First-principles data

We ran HSE06 on PbMg2ZnTe4 (space group Pmm2) and found that its crystal density is 4.877 g cm⁻³, its nearest-neighbor distance averaged over all atoms is 2.771 Å, its cell parameter a is 4.535 Å, its b-axis length is 9.674 Å, its cell length c is 6.454 Å and its mean bond length between the Pb site and its 4 nearest neighbours is 3.129 Å.

We ran SevenNet-l3i5 (machine-learned potential) on IrIn2BiO8 (space group Cmmm) (under biaxial strain of -1.6% in the (001) plane) and found that its average volume per atom is 12.9 Å^3/atom.

We ran GGA-PBEsol on NbVN2 (space group Pmm2) (uniaxial strain ε = +1% along [010]) and found that its average volume per atom is 9.6 Å^3/atom.

We ran GLLB-SC on SrPb2Te3 (space group P-3m1) and found that its hole effective mass (harmonic mean over directions) is 0.318 mₑ.

We ran rev-vdW-DF2 on ZrSn3S7Te (space group P3m1) (uniaxial strain ε = +1.6% along [1-100]) and found that its DOS within ~0.4 eV of EF is 0.208 states/eV per atom, its strain energy is 1.565 meV/atom and its applied uniaxial stress (σ > 0 for tension) is 1.360 GPa.

When C28H24N2O4Se4 (space group P-1) is calculated with rVV10, the E_form is -0.15 eV atom⁻¹.

We ran r²SCAN on Fe7Al2 (space group P-3m1) (remark: doubtful: it includes the strain energy of another functional's geometry) and found that its E_form is -0.13 eV atom⁻¹.

We ran HSE06+D3(BJ) on HfPt2Se4Te2 (space group Cm) and found that its computed min. direct gap is 0.779 eV.

When Ba2ZrSTe2Se (space group Immm) is calculated with PET-MAD-S 1.6 (machine-learned potential), the average volume per atom is 32.9 Å^3/atom.

When VSnPtSe6 (space group Cm) (FM ordering) is calculated with HSE06+D3(BJ), the computed band gap Eg is 0.00 eV.

We ran r²SCAN+D3(BJ)-ATM on MgZn3Se4 (space group Cm) (ordered, space group Cm, 42% unlike pairs) and found that its average volume per atom is 23.3 Å^3/atom.

When Cu6BiSbSe8 (space group Amm2) (under biaxial strain of +2.4% in the (001) plane) is calculated with GGA-PBEsol, the average volume per atom is 22.9 Å^3/atom.

We ran LDA on Sn2H2Cl4 (space group P21/c) (remark: doubtful: it includes the strain energy of another functional's geometry) and found that its E_form is -0.64 eV atom⁻¹.

We ran GGA-PBEsol on Sc2ZrNiCu2Ga3 (space group Ima2) and found that its E_form is -0.58 eV atom⁻¹.

We ran HSE06 on NiV2MoO6 (space group R3) (remark: not the ground state) and found that its magnetic moment per atom is 0.20 Bohr magnetons per atom.

We ran GAM on Fe7Ni3 (space group C2/m) (remark: doubtful: it includes the strain energy of another functional's geometry) and found that its E_form is 0.07 eV atom⁻¹.

We ran optPBE-vdW on SrCoPdO6 (space group P-31m) (uniaxial strain ε = +2% along [0001]) (remark: doubtful: a missing or small moment may come from starting with too little spin, or none) and found that its magnetic moment per atom is 0.22 Bohr magnetons per atom.

When TaCu2 (space group Fd-3m) is calculated with ADP (force field), the average volume per atom is 14.3 Å^3/atom.

When SrCaTi4O10 (space group P1) is calculated with r²SCAN (remark: doubtful), the electron effective mass m* is 1.31 mₑ.

We ran GGA-PBEsol on Li3N (space group P6/mmm) (under biaxial strain of -1% in the (0001) plane) (remark: without LO-TO splitting) and found that its ω_max(Γ) is 675 cm^-1.

When CS2 (space group P42/mnm) is calculated with MACE-MPA-0+D3(BJ) (machine-learned potential) (remark: doubtful: it relaxed to a cell whose proportions differ from the given one's by over 8%), the average volume per atom is 27.9 Å^3/atom.

When Sn3ZnO4 (space group Amm2) is calculated with DD-r²SCANH, the computed min. direct gap is 3.148 eV.

We ran HSE06 on Y2AsSb (space group P4/mmm) (remark: doubtful: it includes the strain energy of another functional's geometry) and found that its E_form is -1.55 eV atom⁻¹.

We ran r²SCAN+rVV10+SOC on C10H10F6BrN2P (space group C2/m) and found that its average volume per atom is 11.3 Å^3/atom.